First-principles data

* FrTlCl<sub>3</sub> [R-3, No. 148]: r²SCAN with spin–orbit coupling valence-band spin splitting Δ<sub>v</sub> 0.00 meV, valence-band spin-splitting strength α<sub>v</sub> 0.00 eV Å, spin-splitting energy ΔE (CB) 0.00 meV, conduction-band spin-splitting constant α 0.00 eV Å
* SnSiO3 [R-3]: r²SCAN with spin–orbit coupling valence-band spin splitting Δ<sub>v</sub> 0.00 meV, valence-band spin-splitting strength α<sub>v</sub> 0.00 eV Å, spin-splitting energy ΔE (CB) 0.00 meV, conduction-band spin-splitting constant α 0.00 eV Å
* K<sub>2</sub>MgThTe<sub>4</sub> [P2/m, No. 10]: r²SCAN with spin–orbit coupling valence-band spin splitting Δ<sub>v</sub> 0.00 meV, valence-band spin-splitting strength α<sub>v</sub> 0.00 eV Å, spin-splitting energy ΔE (CB) 0.00 meV, conduction-band spin-splitting constant α 0.00 eV Å
* Ba<sub>5</sub>Mo<sub>2</sub>N<sub>7</sub> [P-1, No. 2]: r²SCAN with spin–orbit coupling valence-band spin splitting Δ<sub>v</sub> 0.00 meV, valence-band spin-splitting strength α<sub>v</sub> 0.00 eV Å, spin-splitting energy ΔE (CB) 0.00 meV, conduction-band spin-splitting constant α 0.00 eV Å
* RbCdAs [P6<sub>3</sub>/mmc, No. 194]: r²SCAN with spin–orbit coupling valence-band spin splitting Δ<sub>v</sub> 0.00 meV, valence-band spin-splitting strength α<sub>v</sub> 0.00 eV Å, spin-splitting energy ΔE (CB) 0.00 meV, conduction-band spin-splitting constant α 0.00 eV Å
* La<sub>4</sub>N<sub>2</sub>Se<sub>2</sub>S [C2/m, No. 12]: r²SCAN with spin–orbit coupling valence-band spin splitting Δ<sub>v</sub> 0.00 meV, valence-band spin-splitting strength α<sub>v</sub> 0.00 eV Å, spin-splitting energy ΔE (CB) 0.00 meV, conduction-band spin-splitting constant α 0.00 eV Å
* Si<sub>2</sub>O<sub>3</sub>Cl<sub>2</sub> [R-3, No. 148]: r²SCAN with spin–orbit coupling valence-band spin splitting Δ<sub>v</sub> 0.00 meV, valence-band spin-splitting strength α<sub>v</sub> 0.00 eV Å, spin-splitting energy ΔE (CB) 0.00 meV, conduction-band spin-splitting constant α 0.00 eV Å
* KAg<sub>2</sub>ScCl<sub>6</sub> [R3, No. 146]: r²SCAN with spin–orbit coupling valence-band spin splitting Δ<sub>v</sub> 5 meV, valence-band spin-splitting strength α<sub>v</sub> 0.11 eV Å, spin-splitting energy ΔE (CB) 0.00 meV